{"formula": "Cu2 Si1 Te4", "sg": "I-42m, #121", "xc": "PBEsol", "ΔE_f [eV per atom]": -0.01}
{"formula": "O12 Tl6 W1", "sg": "R-3, #148", "xc": "evGW0@PBEsol", "computed energy band gap [eV]": 0.70}
{"formula": "BaSc2Te4O12", "sg": "P-1", "case": "-3.6% uniaxial strain along [100], other dimensions held", "xc": "r²SCAN", "onset of the high-absorption region (α ≥ 10/μm) [eV]": 4.174, "reflectance (589 nm) [%]": 12.19, "589 nm refractive index": 2.073, "589 nm extinction coefficient": 0.000, "193 nm refractive index": 2.348, "193 nm extinction coefficient": 1.236}
{"formula": "As2 K1 Mg4 P1", "sg": "P4/mmm, #123", "case": "external pressure of 4 GPa", "xc": "PBEsol", "average volume per atom [Å3/atom]": 21.7}
{"formula": "Co2 Ta1", "sg": "Fd-3m, #227", "case": "(001) plane strained biaxially by +1.5%, remaining dimensions unchanged", "xc": "r²SCAN", "remark": "doubtful", "E_strained − E_unstrained [meV atom⁻¹]": 8.919, "avg. in-plane stress (+ = tension) [GPa]": 7.115}
{"formula": "Cd3 Hg2 Se4 Te1", "sg": "R3m, #160", "xc": "HISS+SOC", "computed lowest direct band-gap energy E_dir [eV]": 0.332, "m_h* (harmonic average over directions) [m_0]": 0.172}
{"formula": "Ag1 Al1 Cu1 Ni1", "sg": "Pmmm, #47", "xc": "optPBE-vdW", "remark": "without LO-TO splitting", "maximum zone-center phonon frequency (no LO-TO splitting) [cm-1]": 260}
{"formula": "C5H4N2O3S2", "sg": "P-1, #2", "case": "(001) biaxial strain, ε = -3.6%", "xc": "HSE06+D3(BJ)", "remark": "doubtful", "m_h* (harmonic average over directions) [m_0]": 1.692}
{"formula": "Cd1 S1 Se5 Zn5", "sg": "P3m1, #156", "xc": "Stillinger-Weber (force field)", "average volume per atom [Å3/atom]": 23.1}
{"formula": "tetradymite Bi2Te2S", "case": "+4.5% [1-100]/[0001] shear strain", "xc": "r2SCAN+D3(BJ)", "E_strained − E_unstrained [meV atom⁻¹]": 2.526, "τ_shear [GPa]": 0.490}
{"formula": "As5 Ga1 Se6 Te3", "sg": "P3m1, #156", "case": "(0001) biaxial strain, ε = -1.5%", "xc": "r2SCAN+D3(BJ)", "out-of-plane strain normal to (0001) [%]": 1.604}
{"formula": "As2 O3", "sg": "R3m, #160", "case": "uniaxial strain ∥ [1-100]: -2%", "xc": "HSE06+D3", "computed lowest direct band-gap energy E_dir [eV]": 4.688, "m_h* (harmonic average over directions) [m_0]": 1.234, "E_strained − E_unstrained [meV atom⁻¹]": 3.114, "tension-positive uniaxial stress [GPa]": -2.588, "measured": "unstrained As2 O3 (monoclinic, P21/c): band gap = 4.0 eV"}